{"formula": "an isolated pair of neutral Br and Sn atoms", "case": "lowest electronic state found, head-on collision, by centre-of-mass energy", "xc": "scalar-relativistic LDA", "remark": "not checked against measurements", "minimum interatomic separation R_min in a collision at 1000 eV [Å]": 0.671, "minimum interatomic separation R_min in a collision at 3000 eV [Å]": 0.4734}
{"formula": "an isolated pair of neutral Al and La atoms", "case": "lowest electronic state found, head-on collision, by centre-of-mass energy", "xc": "scalar-relativistic Hartree-Fock", "remark": "not checked against measurements", "minimum interatomic separation R_min in a collision at 1000 eV [Å]": 0.554, "minimum interatomic separation R_min in a collision at 3000 eV [Å]": 0.3722}
{"formula": "nitrogen–indium neutral-atom pair in isolation", "case": "collision: head-on, energy: CM frame, electronic state: lowest found", "xc": "scalar-relativistic LDA", "remark": "not checked against measurements", "minimum interatomic separation R_min in a collision at 1 eV [Å]": 1.514, "minimum interatomic separation R_min in a collision at 3 eV [Å]": 1.439, "minimum interatomic separation R_min in a collision at 10 eV [Å]": 1.292, "minimum interatomic separation R_min in a collision at 30 eV [Å]": 1.100, "minimum interatomic separation R_min in a collision at 100 eV [Å]": 0.857, "minimum interatomic separation R_min in a collision at 300 eV [Å]": 0.647}
{"formula": "chlorine–gold neutral-atom pair in isolation", "case": "collision: head-on, energy: CM frame, electronic state: lowest found", "xc": "scalar-relativistic ωB97M-V", "remark": "not checked against measurements", "minimum interatomic separation R_min in a collision at 1 eV [Å]": 1.744, "minimum interatomic separation R_min in a collision at 3 eV [Å]": 1.674, "minimum interatomic separation R_min in a collision at 10 eV [Å]": 1.527, "minimum interatomic separation R_min in a collision at 30 eV [Å]": 1.327, "minimum interatomic separation R_min in a collision at 100 eV [Å]": 1.070, "minimum interatomic separation R_min in a collision at 300 eV [Å]": 0.843}